Mo_i in amorphous ZrO2, net charge 0, mean of per-cell minimum-energy sites; r2SCAN (remark: this method missed its lab check; a learned potential made the glass; an electronic state is unsure); distance from Mo to its nearest atom: 2.10 Å
OH-terminated m-HfO2(-111) (terminal OH: 2.3 nm⁻², bridging OH: 2.3 nm⁻²), Br atom (bonded to Br, and to Hf of the surface) of intact adsorbed Br2, surface coverage 0.76 nm⁻²; HSE06 ΔSCF on r²SCAN+rVV10 geometries (remark: its lab check passed, but had no case like this; less sure, as electrons probably drifted into a level that the hole pulls down); core-level Br 3d5/2 binding energy (from the vacuum level of the adsorbate-free surface, calibrated to one measured line): 75.67 eV
wurtzite AlN, Ca–Ca defect pair (Ca_{Al}–Ca_{Al}), charge -1, spin 1/2, about Cs symmetry, nucleus: Al with 4 N at 1.84 to 1.89 Å, 1.84 Å from the atom with the most spin, mean of 2 alike; r²SCAN on HSE06 geometries; quadrupole coupling eQVzz/h of ²⁷Al: 3.99 MHz; net spin on the atom (in its Voronoi cell): -0.004 electrons
cubic Y2O3, Al–Al defect pair (Al_{Y}–Al_{Y}), lowest formation energy configuration for each q; HSE06 (remark: not checked against measurements); relaxation volume (charge 0): -25.3 Å³; slope of the formation energy with tensile biaxial strain in the (001) plane (charge 0, minimum over orientations): 180 meV/%; slope of the formation energy with tensile biaxial strain in the (001) plane (charge 0, maximum over orientations): 337 meV/%; slope of the formation energy with tensile strain under uniaxial stress along [110] (charge 0, minimum over orientations): 33 meV/%; slope of the formation energy with tensile strain under uniaxial stress along [110] (charge 0, maximum over orientations): 192 meV/%
α-cristobalite SiO2(101) with a single-silanol density of 4.9 nm⁻², band of the Si-O stretch of OH bonded to Hf and Si (one mode per cell) at the reacting site after the step O-HfCl3* + H2Se → O-HfCl2(SeH)* + HCl (earlier: HfCl4 binds at O-H and loses Cl as HCl), 1.6 nm² per periodic cell; r²SCAN+rVV10 (remark: the product may have lower forms); mean length of the stretching bonds: 1.678 Å; Cartesian force constant between the bond's two atoms (along the bond): 18.3 eV/Å²
non-crystalline In-Zn oxide of metal composition In:Zn = 1:3, O atom (bonded to 2 In and 2 Zn at 1.89 to 2.19 Å), pristine, quenched model 6; HSE06 on r²SCAN geometries (remark: such values missed their lab check; a learned potential made the glass); quadrupole coupling C_Q of ¹⁷O: 0.65 MHz
hexagonal NbN in P-6m2, No. 187, Ti replacing Nb (Ti_{Nb}); PBEsol on r²SCAN geometries (remark: not checked against measurements); solution energy (against bulk Ti and bulk Nb): -0.64 eV
amorphous In-Ga oxide (In:Ga = 1:2), O atom (bonded to 3 Ga; 3.49 Å from the defect) at an O vacancy holding one H (charge +1; as H on metal; the missing O was bonded to 2 In and 2 Ga; nearest metals Ga at 1.9 Å, In at 2.1 Å, In at 2.3 Å, Ga at 2.5 Å and Ga at 3.7 Å); LAK on r²SCAN geometries (remark: such values missed their lab check; a learned potential made the glass; the structure isn't a minimum in HSE06); quadrupole coupling C_Q of ¹⁷O: 5.74 MHz
cubic diamond (C), Be on a lattice site (Be_{C}), net charge: +1, unpaired electrons: 3, free-carrier scattering omitted; r²SCAN + T-matrix and Boltzmann transport (remark: this method missed its lab check on dopants that give free carriers; leaves out scattering by the defect's spin or reorientation); lattice thermal conductivity at 300 K (1e17 defects/cm³): 2330 W/(m K); lattice thermal conductivity at 300 K (1e18 defects/cm³): 2250 W/(m K); lattice thermal conductivity at 300 K (1e19 defects/cm³): 1760 W/(m K); lattice thermal conductivity at 300 K (1e20 defects/cm³): 872 W/(m K); lattice thermal conductivity at 300 K (1e21 defects/cm³): 338 W/(m K)
iridium at the Σ9 (221)[1-10] symmetric tilt grain boundary in bcc molybdenum, solute coverage of one atom per 0.89 nm²; r2SCAN (remark: not checked against measurements); free-surface segregation energy from a substitutional site in bulk Mo (negative if bound) (solute at its most stable site on either fracture surface): -1.03 eV
gas-phase formation of Al(CH3)2(PH2) and CH4 from Al(CH3)3 and PH3 by protonolysis; transition-state theory with Eckart tunneling on PBE0-D3(BJ)//ωB97X-D3(BJ) (remark: the same calculation in ωB97M-V missed its lab check on rates); log10 of the rate constant in cm³ molecule⁻¹ s⁻¹ (100 °C, high-pressure limit): -22.3; log10 of the rate constant in cm³ molecule⁻¹ s⁻¹ (200 °C, high-pressure limit): -20.4; log10 of the rate constant in cm³ molecule⁻¹ s⁻¹ (300 °C, high-pressure limit): -19.1; log10 of the rate constant in cm³ molecule⁻¹ s⁻¹ (400 °C, high-pressure limit): -18.2
isolated Zr adatom at the B-type step (triangular microfacet) on Ir(111); transition-state theory on r²SCAN+rVV10 (remark: this method missed its lab check on barriers; the program warned about an electronic state; the prefactor is assumed, and may be tenfold off); rate per path of descending the step by exchange (25 °C): 1.0 s⁻¹; rate per path of descending the step by exchange (100 °C): 320 s⁻¹; rate per path of descending the step by exchange (250 °C): 220000 s⁻¹; rate per path of descending the step by exchange (400 °C): 8.2e+06 s⁻¹